Simulation summary

PBEsol gives B1 AgCl a formation energy from the elements of -0.4 eV atom⁻¹. Experiment gives AgCl (Fm-3m) a formation enthalpy of -127 kJ/mol (cubic, 298 K).